Calculated properties

Compound, Space group, Case, Method, Remark, Result
TmMg(110), Pm3̄m, slab thickness = 5.4 Å, GGA-PBEsol, -, mean nearest-neighbor separation 3.233 Å; film thickness measured between the outermost atomic centers 3.009 Å; minimum distance between any two atoms 3.233 Å
AlCuV(100), P4/nmm, slab thickness = 7.6 Å, r²SCAN, -, mean nearest-neighbor separation 2.445 Å; film thickness measured between the outermost atomic centers 6.095 Å; minimum distance between any two atoms 2.358 Å
RuSrSb₂(100), P4/nmm, slab thickness = 10.9 Å, r²SCAN, -, mean nearest-neighbor separation 2.885 Å; film thickness measured between the outermost atomic centers 9.050 Å; minimum distance between any two atoms 2.536 Å
Rh₃Mg₂Ge₂(101̄1), R3̄m, slab thickness = 7.2 Å, r²SCAN, -, mean nearest-neighbor separation 2.468 Å; film thickness measured between the outermost atomic centers 6.089 Å; minimum distance between any two atoms 2.377 Å
PtSeTe, P21/m, "(010) surface, 9.8 Å film", GGA-PBEsol, -, mean nearest-neighbor separation 2.500 Å; film thickness measured between the outermost atomic centers 7.919 Å; minimum distance between any two atoms 2.413 Å
BaNiGa3, I4mm, "(100) surface, 11.0 Å film", r²SCAN, -, mean nearest-neighbor separation 2.623 Å; film thickness measured between the outermost atomic centers 9.395 Å; minimum distance between any two atoms 2.387 Å
InMgSr₃(001), Cmcm, slab thickness = 8.7 Å, r²SCAN, -, mean nearest-neighbor separation 3.496 Å; film thickness measured between the outermost atomic centers 6.048 Å; minimum distance between any two atoms 3.421 Å
NiPt₅(101̄0), P6̄2m, slab thickness = 4.1 Å, GGA-PBEsol, -, mean nearest-neighbor separation 2.563 Å; film thickness measured between the outermost atomic centers 2.565 Å; minimum distance between any two atoms 2.517 Å
SrLaZn2Si2, P-3m1, "(11-20) surface, 8.4 Å film", r²SCAN, -, mean nearest-neighbor separation 2.628 Å; film thickness measured between the outermost atomic centers 6.481 Å; minimum distance between any two atoms 2.322 Å
Ti₂Zr₂Hf₃N₇(001), C2/m, slab thickness = 13.9 Å, r²SCAN, -, mean nearest-neighbor separation 2.145 Å; film thickness measured between the outermost atomic centers 12.89 Å; minimum distance between any two atoms 2.085 Å
ReCs₃O₄(100), I4̄2m, slab thickness = 6.7 Å, r²SCAN, -, mean nearest-neighbor separation 2.227 Å; film thickness measured between the outermost atomic centers 5.059 Å; minimum distance between any two atoms 1.800 Å
Cu₄ScY₅(110), P4/mmm, slab thickness = 4.8 Å, r²SCAN, -, mean nearest-neighbor separation 2.764 Å; film thickness measured between the outermost atomic centers 2.550 Å; minimum distance between any two atoms 2.729 Å
Al₅Ni₂CoRu₂(110), P4/mmm, slab thickness = 6.2 Å, r²SCAN, -, mean nearest-neighbor separation 2.475 Å; film thickness measured between the outermost atomic centers 4.208 Å; minimum distance between any two atoms 2.378 Å
CuNi₃(100), Imm2, slab thickness = 3.7 Å, GGA-PBEsol, -, mean nearest-neighbor separation 2.334 Å; film thickness measured between the outermost atomic centers 2.428 Å; minimum distance between any two atoms 2.249 Å
GaNaO₂(110), I4̄2d, slab thickness = 5.5 Å, HSE, -, mean nearest-neighbor separation 1.893 Å; film thickness measured between the outermost atomic centers 4.067 Å; minimum distance between any two atoms 1.723 Å
CaSb(112̄0), R3m, slab thickness = 9.7 Å, r²SCAN, -, mean nearest-neighbor separation 3.034 Å; film thickness measured between the outermost atomic centers 7.745 Å; minimum distance between any two atoms 2.939 Å
SrN₆(010), Fddd, slab thickness = 11.5 Å, HSE, -, mean nearest-neighbor separation 1.374 Å; film thickness measured between the outermost atomic centers 10.00 Å; minimum distance between any two atoms 1.154 Å
In₄PdIrBa₂(010), Amm2, slab thickness = 11.3 Å, r²SCAN, -, mean nearest-neighbor separation 2.844 Å; film thickness measured between the outermost atomic centers 9.259 Å; minimum distance between any two atoms 2.694 Å
NbLaPO(100), P4/nmm, slab thickness = 12.0 Å, r²SCAN, -, mean nearest-neighbor separation 2.401 Å; film thickness measured between the outermost atomic centers 10.21 Å; minimum distance between any two atoms 2.241 Å
Co₂Ir(112̄0), P6̄m2, slab thickness = 7.8 Å, GGA-PBEsol, not the ground state, mean nearest-neighbor separation 2.425 Å; film thickness measured between the outermost atomic centers 6.525 Å; minimum distance between any two atoms 2.340 Å
Au₄Ti(101), I4/m, slab thickness = 6.7 Å, r²SCAN, -, mean nearest-neighbor separation 2.690 Å; film thickness measured between the outermost atomic centers 6.201 Å; minimum distance between any two atoms 2.635 Å
WRhPt, Imm2, "(100) surface, 6.8 Å film", r²SCAN, -, mean nearest-neighbor separation 2.593 Å; film thickness measured between the outermost atomic centers 5.392 Å; minimum distance between any two atoms 2.533 Å
Fe₄TmSi₂(100), P4₂/mnm, slab thickness = 6.9 Å, GGA-PBEsol, -, mean nearest-neighbor separation 2.346 Å; film thickness measured between the outermost atomic centers 6.716 Å; minimum distance between any two atoms 2.224 Å
Fe3Al5, P4/mmm, "(110) surface, 6.2 Å film", r²SCAN, doubtful, mean nearest-neighbor separation 2.461 Å; film thickness measured between the outermost atomic centers 4.496 Å; minimum distance between any two atoms 2.390 Å
Sc₆Sb₃AsSe₂(010), C2/m, slab thickness = 11.8 Å, r²SCAN, -, mean nearest-neighbor separation 2.737 Å; film thickness measured between the outermost atomic centers 10.60 Å; minimum distance between any two atoms 2.614 Å
RhTi₂N(112̄0), R3̄m, slab thickness = 5.8 Å, r²SCAN, -, mean nearest-neighbor separation 2.138 Å; film thickness measured between the outermost atomic centers 4.361 Å; minimum distance between any two atoms 1.977 Å
Sn₂ZrS₂Se₄, Cm, "2D slab, thickness 1 layer", HSE06+D3, -, mean nearest-neighbor separation 2.614 Å; separation of the outermost nuclei along the surface normal 3.280 Å; lattice parameter along the a axis 3.743 Å; b 19.64 Å
Y2Hf2Ir3, R-3m, "(10-11) surface, 3.9 Å film", r²SCAN, -, mean nearest-neighbor separation 2.610 Å; film thickness measured between the outermost atomic centers 2.942 Å; minimum distance between any two atoms 2.522 Å
AlPtCaSr(112̄0), R3m, slab thickness = 6.5 Å, r²SCAN, -, mean nearest-neighbor separation 2.756 Å; film thickness measured between the outermost atomic centers 4.525 Å; minimum distance between any two atoms 2.362 Å
TiVMoPt, F-43m, "(110) surface, 6.5 Å film", r²SCAN, -, mean nearest-neighbor separation 2.606 Å; film thickness measured between the outermost atomic centers 4.502 Å; minimum distance between any two atoms 2.562 Å
Bi₅Ga₂Ba₅(110), C2/m, slab thickness = 13.4 Å, r²SCAN, -, mean nearest-neighbor separation 3.086 Å; film thickness measured between the outermost atomic centers 12.71 Å; minimum distance between any two atoms 2.665 Å
stannite Cu2HgGeTe4, I-42m, "(100) surface, 6.1 Å film", r²SCAN, -, mean nearest-neighbor separation 2.518 Å; film thickness measured between the outermost atomic centers 6.316 Å; minimum distance between any two atoms 2.472 Å